When one CH4 molecule in amorphous SiO2 of low density (at one cell's lowest site, centred 3.25 Å from the nearest atom of the undisturbed glass, closest contact H to O 2.67 Å, at rest) is calculated with r²SCAN+rVV10 (remark: the glass is a bond-switching model), the net Bader charge on the molecule is 0.01 e, the greatest distance between bonded atoms of the molecule is 1.095 angstrom, the displacement of the most displaced atom of the amorphous host is 0.07 angstrom and the distortion energy of the glass matrix is 0.00 eV.
When interstitial hydrogen in amorphous InGaZnO<sub>4</sub> is calculated with DD-PBE0 (remark: a learned potential made the glass; not checked against measurements), the standard deviation across samples of the (+1/-1) charge transition level, using the most stable site for each charge state (hydride only for charge -1) is 0.08 eV.
When the conversion of aqueous [Ni(H<sub>2</sub>O)<sub>6</sub>]²⁺ to [Ni(C<sub>6</sub>H<sub>4</sub>NO<sub>2</sub>)(H<sub>2</sub>O)<sub>4</sub>]⁺ with uptake of one C<sub>6</sub>H<sub>4</sub>NO<sub>2</sub>⁻ and loss of 2 H<sub>2</sub>O (ligand, in any protonation state: picolinate) is calculated with r²SCAN-D4/SMD//B3LYP-D4 with 12 explicit outer waters (remark: the same calculation in ωB97M-V/SMD missed its lab check; the method's mean absolute error on like measurements is 1.9 log units), the log₁₀ K<sub>bind</sub> (25 °C) is 10.1.
When an O atom (bonded to H and C; donating an H bond to O) of intact adsorbed CF3COOH on Mo(110), with half a layer of O in threefold hollows (2×1) (coverage 0.89 per nm²) is calculated with PBEsol ΔSCF on r²SCAN+rVV10 geometries (remark: not checked against measurements; at best metastable, as a reacted form is lower), the O 1s BE shift (adsorbate-free surface WF added, ref. O bound to H and C in CF<sub>3</sub>COOH gas) is -3.07 eV.
We ran HSE06 on r²SCAN geometries on a Ga atom (bonded to 5 O; 3.35 Å from the defect) at an O vacancy holding one H (charge +1; as H on metal; the missing O was bonded to 3 Ga; nearest metals Ga at 1.7 Å, Ga at 2.0 Å, Ga at 2.0 Å, Ga at 2.9 Å and Ga at 3.1 Å) in amorphous-phase Ga<sub>2</sub>O<sub>3</sub> (remark: such values missed their lab check; a learned potential made the glass) and found that its quadrupole interaction constant C_Q of the ⁷¹Ga nucleus is 21.5 MHz.
When the reaction [C11H19O2]* + HfCl4 → Cl* + [C11H19O2]HfCl3* at a full inhibitor layer of 2,2,6,6-tetramethyl-3,5-heptanedione (enol) (bound by Hthd + OH* → C11H19O2* + H2O; 1.7 per nm²) on a-HfO<sub>2</sub> with a surface OH coverage of 6.7 per nm² (1.19 nm² cell) is calculated with r²SCAN+rVV10 (remark: not checked against measurements; in the adsorbed product the ligand only bridges to the surface; one patch of a glass that a learned potential made), the reaction energy from the separated reactants to the adsorbed products is -1.13 eV.
We ran r²SCAN+rVV10 on trifluoroacetylacetone (enol) adsorbed on bare Ru(0001) (coverage 0.99 per nm², intact) and found that its d<sub>min</sub>(C_ads-Ru_surf) is 2.19 angstrom, its d<sub>min</sub>(O_ads-Ru_surf) is 2.13 angstrom, its largest change in C–O bond distance upon adsorption is 0.144 angstrom, its largest change in C–C bond distance upon adsorption is 0.125 angstrom and its largest change in C–H bond distance upon adsorption is 0.027 angstrom.
When a surface O atom (bonded to H and Zn; accepting 2 H bonds from O; level with the surface's top heavy atom; one of 4 alike) of hydroxylated wurtzite ZnO(10-10), with 3.0 terminal OH, 3.0 bridging OH and 3.0 H2O per nm² is calculated with HSE06 ΔSCF on r²SCAN+rVV10 geometries, the E<sub>B</sub>(O 1s) (E<sub>vac</sub> = 0, calibrated to one experimental line) is 536.17 eV and the O 1s chemical shift referenced to the substrate's own O 1s line is 1.22 eV.
When dicobalt hexacarbonyl tert-butylacetylene adsorbed on bare Cu(111) (coverage 0.67 per nm², intact) is calculated with rev-vdW-DF2 (remark: partly dissociated, with a bond stretched by over 18%), the d<sub>min</sub>(Co_ads-Cu_surf) is 2.51 angstrom.
We ran r²SCAN+rVV10 on tetrakis(ethylmethylamido)hafnium adsorbed on a full inhibitor layer of pyridine (bound by pyridine → C5H4N* + ½ H2; 4.7 per nm²) on W (110), bare (1.48 nm² cell) and found that its minimum molecule–inhibitor H–H distance is 2.17 angstrom, its height of the precursor Hf atom above the topmost heavy atom of the undisturbed layer is 3.9 angstrom and its Bader net charge of the adsorbate is 0.00 e.
We ran binary-encounter-Bethe (BEB) theory on Hartree-Fock orbitals with an ωB97M-V threshold on gaseous PClBr2 (name: dibromochlorophosphine) (remark: not checked against measurements) and found that its maximum total EI cross section is 13.7 Å² and its position of the maximum in the electron ionisation cross-section is 64 eV.
When the reaction Ti(N(CH3)2)3(NH2)(Cp)* → Ti(N(CH3)2)3(Cp)* + NH2* on N/Ti-terminated TiN(100) is calculated with harmonic transition-state theory on rev-vdW-DF2 (remark: this method missed its lab check on barriers), the log10 k<sub>fwd</sub> (s⁻¹) at 200 °C is 10.9, the log10 k<sub>fwd</sub> (s⁻¹) at 300 °C is 12.2, the log10 k<sub>fwd</sub> (s⁻¹) at 400 °C is 13.1 and the log10(k<sub>rev</sub>/s⁻¹) at 300 °C, per site at unit coverages is 10.8.
We ran r²SCAN on r²SCAN+rVV10 geometries on a Hf atom (in C4H12HfN2; bonded to 2 N, and to 3 N of the surface) of the adsorbed product of the step N-H* + N-Hf(NMe2)3* → (N)2Hf(NMe2)2* + HNMe2 (earlier: Hf(NMe2)4 binds at N-H and loses NMe2 as HNMe2) on β-Si<sub>3</sub>N<sub>4</sub> (0001) facet functionalized with NH<sub>2</sub> at 6.0/nm² and NH at 6.0/nm² (coverage 0.67 per nm²) (remark: the product may have lower forms) and found that its ground-state Bader charge of Hf is 2.36 e, its Hf Bader charge (core-hole state, incl. hole charge) is 2.37 e and its increase in the adsorbate's Bader electron population with the core hole (an overestimate of the charge transfer) is 0.51.
When one lithium atom on an unsupported, defect-free monolayer of 1T-ZrS<sub>2</sub> (where it lands) is calculated with r²SCAN+rVV10 (remark: the spin state depends on the k-mesh), the Hirshfeld atomic spin moment, Li is 0.00 μB and the net spin magnetization is 1 μB.
We ran r²SCAN+rVV10 on AlMe3 adsorbed on Si(111), with one CH3 on each top Si atom (coverage 0.87 per nm², intact) and found that its closest nonbonded contact between adsorbate Al and surface C is 2.93 angstrom.
When one impact of a neutral 14.3 eV Xe atom on clean (111)-oriented platinum surface (incident at 45° from the normal, on a line that passes 1.61 Å from Pt at the top and 0.84 Å from Pt at the top, slab at 0 K, depths below the host's highest atom, negative above it) is calculated with r²SCAN molecular dynamics (remark: one trajectory, not a mean), the net potential-energy increase ΔE<sub>p</sub> after 1.3 fs is -0.06 eV, the net potential-energy increase ΔE<sub>p</sub> after 16.5 fs is -0.10 eV, the net potential-energy increase ΔE<sub>p</sub> after 30.6 fs is -0.11 eV, the net potential-energy increase ΔE<sub>p</sub> after 44.8 fs is -0.04 eV, the net potential-energy increase ΔE<sub>p</sub> after 59 fs is 0.47 eV and the net potential-energy increase ΔE<sub>p</sub> after 74 fs is 3.37 eV.